r2SCAN+rVV10 gives Si-doped polar orthorhombic Hf0.5Zr0.5O2 (Pca2₁) with Si on 6.25% of cation sites (clamped to the polar phase's (001) plane at +2% biaxial strain, in its own lowest orientation, one quasi-random Hf15Zr15Si2O64 cell) a Si effective coordination number of 4.8, an average length of bonds to Si of 1.734 Å, a Hf effective coordination number of 6.1, an average length of bonds to Hf of 2.111 Å, a Zr effective coordination number of 6.3 and an average length of bonds to Zr of 2.134 Å.
r2SCAN+rVV10 predicts that Si-doped polar orthorhombic HfO2 (Pca2₁) with Si on 6.25% of cation sites (clamped to the polar phase's (001) plane at 0% biaxial strain, in its own lowest orientation, one quasi-random Hf30Si2O64 cell) has a Si effective coordination number of 5.3, an average length of bonds to Si of 1.803 Å, a Hf effective coordination number of 6.4, an average length of bonds to Hf of 2.116 Å, an O effective coordination number of 3.1 and an average length of bonds to O of 2.080 Å.